Simulation summary

PBEsol gives NbTa$_{2}$Al$_{6}$ (C222, orthorhombic) a N(E) within ~0.2 eV of E$_{F}$ of 0.725 states/eV per atom.
revPBE gives Ni2ZnCu (Fm-3m) (remark: doubtful) a N(E) within ~0.2 eV of E$_{F}$ of 0.311 states/eV per atom.
In experiments on Cu (Fm-3m), the shear modulus is 45 GPa (291 K), the Young's modulus is 125 GPa (annealed), the C11 is 168 GPa (fcc, single crystal, 298 K) and the C12 is 121 GPa (single crystal, 300 K). PBE predicts that Cu (copper) has a N(E) within ~0.2 eV of E$_{F}$ of 0.296 states/eV per atom, a Fermi-surface average of v$_{F}$ of 11.14 10⁵ m/s, a Voigt–Reuss–Hill shear modulus of 50.21 GPa, a VRH Young's modulus of 134.6 GPa, a C$_{11}$ of 166.4 GPa and a C$_{12}$ of 127.7 GPa.
r2SCAN gives SnZnO$_{2}$ (P$\bar{6}$m2, hexagonal) (constrained to the CuZnO$_{2}$ lattice) a N(E) within ~0.2 eV of E$_{F}$ of 0.197 states/eV per atom and a Fermi-surface average of v$_{F}$ of 5.653 10⁵ m/s.
r2SCAN gives CsFe2SiAs (I4mm) (+1.5% biaxial strain in the (001) plane) a N(E) within ~0.2 eV of E$_{F}$ of 0.494 states/eV per atom, a spin polarisation near the Fermi level of -51.20 % and a highest spin moment of any atom of 1.703 μB.
r2SCAN predicts that Ti$_{4}$AlC$_{2}$Bi (P$\bar{6}$m2, hexagonal) (constrained to the Ti$_{4}$AlC$_{2}$Sb lattice) has a N(E) within ~0.2 eV of E$_{F}$ of 0.394 states/eV per atom.
LAK gives PbSrHfNbO$_{6}$ (F$\bar{4}$3m, cubic) a N(E) within ~0.2 eV of E$_{F}$ of 0.345 states/eV per atom.
PBEsol gives NiSi (nickel monosilicide) (Pmmn, orthorhombic) (under uniaxial strain of -2.4% in the [010] direction) a N(E) within ~0.2 eV of E$_{F}$ of 0.283 states/eV per atom, a Fermi-surface average of v$_{F}$ of 5.755 10⁵ m/s, a strain energy of 1.078 meV/atom and a uniaxial stress (tension positive) of -1.111 GPa.